Computed values

Te₃Se (space group P3₁21, no. 152)
functional: r²SCAN+rVV10
E_form: 0.01 eV atom⁻¹

Ag2GaAlSe4 (space group I-4)
functional: r²SCAN+rVV10
E_form: -0.61 eV atom⁻¹

KUS₃ (space group Pnma, no. 62)
functional: HSEsol
E_form: -1.60 eV atom⁻¹

SrCeCu₂O₄ (space group P2/m, no. 10)
functional: r²SCAN+U
E_form: -2.40 eV atom⁻¹

KBiO₂ (space group C2/c, no. 15)
functional: DFT-r2SCAN
E_form: -1.50 eV atom⁻¹

CoGa₄ (space group R3̄m, no. 166)
functional: DFT-r2SCAN
E_form: -0.07 eV atom⁻¹

HfTi₂GeO₈ (space group I4̄2m, no. 121)
functional: DFT-r2SCAN
E_form: -3.02 eV atom⁻¹

ScIn7N8 (space group P3m1)
functional: r²SCAN+rVV10
E_form: -0.37 eV atom⁻¹

TaNbGeSi₃ (space group P4mm, no. 99)
functional: DFT-r2SCAN
E_form: -0.34 eV atom⁻¹

Cu₇B₆Se₆ (space group P1̄, no. 2)
functional: DFT-r2SCAN
E_form: -0.15 eV atom⁻¹

Sc₁₂C₅S₇ (space group P3̄1m, no. 162)
functional: DFT-r2SCAN
E_form: -1.66 eV atom⁻¹

HfNb₄Mo (space group P4/mmm, no. 123)
functional: DFT-PBEsol
E_form: 0.01 eV atom⁻¹